First-principles data

[r2SCAN+D3(BJ)] calcium metagermanate perovskite [#62], under biaxial strain of -2.25% in the (100) plane: lowest zone-centre optic mode frequency (negative when imaginary) = 157.2 1/cm, average ε∞ = 3.976, zero-frequency electronic refractive index (directional average) = 1.994
[PET-OMat-S (machine-learned potential)] CuGaMg [#189]: lowest zone-centre optic mode frequency (negative when imaginary) = 90.87 1/cm